Compound & Case & Functional & Remark & Result \\
\hline
amorphous Si$_3$N$_4$ at surface coverages of 4.3 nm⁻² for NH$_2$ and 4.3 nm⁻² for NH & band of the rock of CH3 bonded to N (mixed with the antisymmetric deformation of CH3 bonded to N; the highest in wavenumber of 4 such; 2 modes per cell) at the reacting site after the step N-H* + Hf(NMe2)4 → N-Hf(NMe2)3* + HNMe2, cell area 1.2 nm² & r2SCAN+rVV10 & not checked against measurements; one small patch, and a learned potential made the glass; the product may have lower forms & IR intensity per cell with the field normal to the surface 20 km/mol \\
α-cristobalite SiO2(101) with 2.4 OSiMe3 and 2.4 OH per nm² & band of the umbrella of CH3 bonded to Si (the higher in wavenumber of 2 such; 2 modes per cell) at the reacting site after the step O-H* + HfCl4 → O-HfCl3* + HCl, 1.6 nm² cell & rev-vdW-DF2 & not checked against measurements; one of several forms of this termination; the product may have lower forms & IR intensity per cell with the field normal to the surface 11 km/mol \\
hydroxylated α-Al2O3(0001), with 15.3 bridging OH per nm² & band of the bend of OH bonded to two Al and Ru (the 3rd highest in wavenumber of 3 such; 2 modes per cell) at the reacting site after the step O-H* + Ru(EtCp)2 → O-Ru(EtCp)* + EtCpH, 1.4 nm² cell & PBEsol & not checked against measurements; the product may have lower forms & IR intensity per cell with the field normal to the surface 41 km/mol \\
a-InGaZnO$_4$ with 6.9 surface OH sites per nm² & band of the W-F stretch of F bonded to W (one mode per cell) at the reacting site after the step O-WF5* + H2O → O-WF4(OH)* + HF (earlier: WF6 binds at O-H and loses F as HF), cell area 1.2 nm² & PBEsol & not checked against measurements; one small patch, and a learned potential made the glass; the product may have lower forms; rough, from few k-points & I$_{IR}$ per cell (in-plane, x + y) 300 km/mol \\